Calculated properties

compound; space group; experiment; theory; remark; result
cubic Ca2MnAl3; #212; -; r²SCAN; -; "maximum local magnetic moment 3.90 μ_B; saturation magnetisation μ_0M_s 0.00 T; absolute spin polarisation at the Fermi level 0.00 %; energy of the lowest non-ferromagnetic order relative to the ferromagnetic state -6 meV per magnetic atom"
Mg6Mo2O9; P-31m; -; r2SCAN+U; -; "maximum local magnetic moment 1.72 μ_B; saturation magnetisation μ_0M_s 0.00 T; energy of the lowest non-ferromagnetic order relative to the ferromagnetic state -334 meV per magnetic atom"
triclinic MgFeCu2; #2; -; r²SCAN; the magnetic order is undecided; "maximum local magnetic moment 2.94 μ_B; saturation magnetisation μ_0M_s 0.58 T; absolute spin polarisation at the Fermi level 23 %; energy of the lowest non-ferromagnetic order relative to the ferromagnetic state 0.0 meV per magnetic atom"
tetragonal MnV2O4; #88; MnV2O4 (spinel, Fd-3m): saturation moment per atom = 0.3 μB (4.2 K); r2SCAN+U; -; "maximum local magnetic moment 4.02 μ_B; saturation magnetisation μ_0M_s 0.15 T; energy of the lowest non-ferromagnetic order relative to the ferromagnetic state -27 meV per magnetic atom"
tetragonal Mn3Cu; #129; -; r²SCAN; -; "maximum local magnetic moment 3.76 μ_B; saturation magnetisation μ_0M_s 0.00 T; absolute spin polarisation at the Fermi level 0.00 %; energy of the lowest non-ferromagnetic order relative to the ferromagnetic state -293 meV per magnetic atom"
tetragonal InRu2O6; #136; -; r²SCAN; -; "maximum local magnetic moment 1.14 μ_B; saturation magnetisation μ_0M_s 0.00 T; absolute spin polarisation at the Fermi level 0.00 %; energy of the lowest non-ferromagnetic order relative to the ferromagnetic state -179 meV per magnetic atom"
orthorhombic PbCu2O3; #67; -; r²SCAN; -; "maximum local magnetic moment 0.57 μ_B; saturation magnetisation μ_0M_s 0.00 T; energy of the lowest non-ferromagnetic order relative to the ferromagnetic state -65 meV per magnetic atom"
monoclinic AcFe2Ge2; #12; -; r²SCAN; -; "maximum local magnetic moment 2.74 μ_B; saturation magnetisation μ_0M_s 0.00 T; absolute spin polarisation at the Fermi level 0.00 %; energy of the lowest non-ferromagnetic order relative to the ferromagnetic state -58 meV per magnetic atom"